formula  symmetry  functional  result
C13H22O  P21, No. 4  r2SCAN+rVV10  nearest neighbours (C–H) 1.09 Å; nearest neighbours (C–O) 1.22 Å; nearest neighbours (C–C) 1.51 Å
O4 Pr4 S3  Amm2, No. 38  r2SCAN  nearest neighbours (S–S) 2.15 Å; nearest neighbours (Pr–O) 2.32 Å; nearest neighbours (Pr–S) 3.07 Å
Ba1 Eu1 Fe2 O5  P4/mmm, No. 123  r2SCAN+U  nearest neighbours (Fe–O) 1.96 Å; nearest neighbours (Eu–O) 2.50 Å; nearest neighbours (Ba–O) 2.80 Å
filled skutterudite CaFe4As12  -  r2SCAN  nearest neighbours (Fe–As) 2.36 Å; nearest neighbours (Ca–As) 3.13 Å
Bi1 Sb1 Ti4  I4mm, No. 107  r2SCAN  nearest neighbours (Ti–Sb) 2.82 Å; nearest neighbours (Ti–Ti) 2.86 Å; nearest neighbours (Ti–Bi) 2.87 Å
Au1 Ga1 Se2  I-42m, No. 121  r2SCAN+rVV10  nearest neighbours (Au–Se) 2.40 Å; nearest neighbours (Ga–Se) 2.49 Å
Cu2 O19 Rb2 Si8  P21/m, No. 11  r2SCAN+U  nearest neighbours (Si–O) 1.58 Å; nearest neighbours (Cu–O) 1.90 Å; nearest neighbours (Rb–O) 2.99 Å
F1 La1 O3 Se1  P21/m, No. 11  r2SCAN  nearest neighbours (Se–O) 1.67 Å; nearest neighbours (La–F) 2.34 Å
As1 Ba8 N4  C2/m, No. 12  r2SCAN+rVV10  nearest neighbours (Ba–N) 2.64 Å; nearest neighbours (Ba–As) 3.23 Å
Sr2PtAg  Amm2  r2SCAN  nearest neighbours (Pt–Ag) 2.83 Å; nearest neighbours (Sr–Ag) 3.21 Å; nearest neighbours (Sr–Pt) 3.25 Å
NaV3(SO4)2(OH)6  R-3m  r2SCAN+U  nearest neighbours (H–O) 0.98 Å; nearest neighbours (S–O) 1.47 Å; nearest neighbours (V–O) 1.99 Å; nearest neighbours (Na–O) 2.75 Å
Mg5ZnGa6  Immm  r2SCAN  nearest neighbours (Mg–Ga) 2.85 Å; nearest neighbours (Mg–Zn) 2.88 Å
CeTiGe  P4/nmm  r2SCAN  nearest neighbours (Ti–Ge) 2.72 Å; nearest neighbours (Ce–Ge) 3.09 Å
Mg4CuAu  I422  r2SCAN  nearest neighbours (Cu–Au) 2.66 Å; nearest neighbours (Mg–Cu) 2.77 Å
La1 Pd6 Y1  P4/mmm, No. 123  r2SCAN  nearest neighbours (Pd–Pd) 2.89 Å; nearest neighbours (Y–Pd) 2.89 Å; nearest neighbours (La–Pd) 2.94 Å
C24H28B2N16O2Sr  P-1, No. 2  r2SCAN+rVV10  nearest neighbours (O–H) 0.99 Å; nearest neighbours (C–H) 1.08 Å; nearest neighbours (C–N) 1.32 Å; nearest neighbours (B–N) 1.54 Å; nearest neighbours (Sr–O) 2.47 Å
Sr2Ag3In4Sn  P-4m2  r2SCAN  nearest neighbours (Ag–In) 2.72 Å; nearest neighbours (In–Sn) 2.90 Å; nearest neighbours (Sr–Ag) 3.50 Å
Ge1 Ni6 Y12  Im-3, No. 204  r2SCAN  nearest neighbours (Ni–Ni) 2.35 Å; nearest neighbours (Y–Ni) 2.65 Å; nearest neighbours (Y–Ge) 3.44 Å
NaCrVSe4  Pm  r2SCAN  nearest neighbours (V–Se) 2.42 Å; nearest neighbours (Cr–Se) 2.51 Å; nearest neighbours (Na–Se) 2.91 Å
Ba1 Bi2 In1  P4/nmm, No. 129  r2SCAN+rVV10  nearest neighbours (In–Bi) 3.08 Å; nearest neighbours (Bi–Bi) 3.54 Å; nearest neighbours (Ba–Bi) 3.59 Å
As8 Au1 Pd3  R-3, No. 148  r2SCAN  nearest neighbours (As–As) 2.43 Å; nearest neighbours (Pd–As) 2.51 Å; nearest neighbours (Au–As) 2.59 Å
Cs1 Ir1 O6 W1  Imma, No. 74  r2SCAN  nearest neighbours (W–O) 1.89 Å; nearest neighbours (Ir–O) 1.92 Å; nearest neighbours (Cs–O) 3.13 Å
KCoRhSe3  P21/m  r2SCAN  nearest neighbours (Co–Se) 2.36 Å; nearest neighbours (Rh–Se) 2.47 Å; nearest neighbours (K–Se) 3.30 Å
Al2 Au1 Pt1 Sr1  P4/nmm, No. 129  r2SCAN  nearest neighbours (Pt–Al) 2.50 Å; nearest neighbours (Au–Al) 2.62 Å; nearest neighbours (Sr–Al) 3.39 Å
C5H13ClN2O2S  P21/m  r2SCAN+rVV10  nearest neighbours (H–N) 1.03 Å; nearest neighbours (C–H) 1.09 Å; nearest neighbours (O–S) 1.44 Å; nearest neighbours (C–N) 1.48 Å; nearest neighbours (H–Cl) 2.06 Å
K1 La1 Mn1 O6 W1  P21, No. 4  r2SCAN+U  nearest neighbours (W–O) 1.83 Å; nearest neighbours (Mn–O) 2.13 Å; nearest neighbours (La–O) 2.43 Å; nearest neighbours (K–O) 2.65 Å
C2 Sn1 Zn1 Zr4  P-6m2, No. 187  r2SCAN  nearest neighbours (Zr–C) 2.31 Å; nearest neighbours (Zr–Zn) 2.99 Å; nearest neighbours (Zr–Sn) 3.11 Å
Er2 Po1 S2  Immm, No. 71  r2SCAN+rVV10  nearest neighbours (Er–S) 2.68 Å; nearest neighbours (Er–Po) 3.09 Å
Y6RhS5  C2/m  r2SCAN  nearest neighbours (Y–Rh) 2.74 Å; nearest neighbours (Y–S) 2.79 Å
Ge2 Rh1 Sn3 Y3  P-62m, No. 189  r2SCAN  nearest neighbours (Rh–Sn) 2.77 Å; nearest neighbours (Sn–Ge) 2.89 Å; nearest neighbours (Y–Rh) 3.03 Å
Pd2 Pt1 Zn8  C2/m, No. 12  r2SCAN  nearest neighbours (Zn–Zn) 2.53 Å; nearest neighbours (Pt–Zn) 2.55 Å; nearest neighbours (Pd–Zn) 2.58 Å
Mg1 O10 P2 V2  P1, No. 1  r2SCAN+U  nearest neighbours (P–O) 1.51 Å; nearest neighbours (V–O) 1.66 Å; nearest neighbours (Mg–O) 1.97 Å